Simulation summary

According to HSE, H interstitial in amorphous Ga2O3 (remark: a learned potential made the glass; not checked against measurements; in r2SCAN it would probably ionise first at some sites) has a standard deviation of the minimum single-jump activation energy across sites (H hopping among metals, charge -1) of 0.47 eV.
According to ωB97M-V/C-PCM//B3LYP-D4, the aqueous cleavage of the Al-O bond of [Al(OH)3-OSi(OH)3]⁻ (a cluster model of a silicate of Al) by H2O2 (keeping its O-O bond) (3 further explicit waters, etchant at 1 mol/L, a path on which the metal first binds the new group) (remark: this method missed its lab check; in ωB97M-V/SMD it lies below a neighboring minimum, so is no barrier from that side; includes the metal's uptake of water; the metal may hold too few waters; forms with a further bridge, which can be much lower, were left out) has a Gibbs free energy change from the isolated reactants to transition state 3 (aluminum–oxygen bond scission) at 25 °C of 43.2 kJ mol⁻¹.